Calculated properties

Task: estimate the DD-r²SCANH result for AsMg2N3 (Cmc21) (shear strain of +2.25% between the [100] and [001] directions).
Answer: calculated energy gap 4.92 eV

Q: What does TASK give for HfWSe4 (P2/m)?
A: The mean density of states in a window of roughly ±0.2 eV centred on E_F is 0.496 states/eV per atom.